Task: estimate the DFT (PBEsol) result for KLaHf2O6 in P4/mmm (on the lattice of KLaTi2O6).
Answer: shear modulus (Hill average) 108.0 GPa, Young's modulus (Hill average) 290.9 GPa, elastic constant C11 545.9 GPa, elastic constant C12 156.3 GPa and elastic constant C13 198.8 GPa

Q: What does PET-OMat-S (machine-learned potential) give for In4HgP4Se in R3m?
A: The volume is 27.2 Å³/atom.